At the r2SCAN meta-GGA level, Ti replacing Hf in the TiN(001)/m-HfO<sub>2</sub>(010)/TiN(001) stack with 7.5 additional O per square nanometre (in m-HfO<sub>2</sub>, 10.7 Å from the outermost atomic plane of the electrode at interface 2, coordinated by 7 O, 9.4×10¹³ cm⁻²) (remark: one site in one model; not checked against measurements) shows a formation energy at the electrode's Fermi level against hcp Ti and hcp Hf of 1.78 eV. According to r2SCAN meta-GGA, La on Ta's site in a stack of amorphous SiO2 between TaN(001) electrodes with 4.0 more O per nm² (in the electrode's outer plane at interface 1, at a site bonded to 5 N + 1 O, 8.0×10¹³ per cm²) (remark: one site in one model; includes another atom's leaving its site; not checked against measurements) has a formation energy at the electrode's Fermi level (against double hcp La and bcc Ta) of -2.69 eV.